According to r2SCAN meta-GGA, strontium hafnium phosphide (SrHfP2) (R-3m, no. 166) has a V/N of 23 Å³ per atom.
According to r2SCAN meta-GGA, BaSr2OsO6(O2) (P2/m, no. 10) has a V/N of 14 Å³ per atom.
At the r2SCAN meta-GGA level, MgCu2In intermetallic (P63/mmc, no. 194) shows a V/N of 16 Å³ per atom.
At the r2SCAN+rVV10 level, Rb3HPo (Pm-3m, no. 221) shows a V/N of 36 Å³ per atom.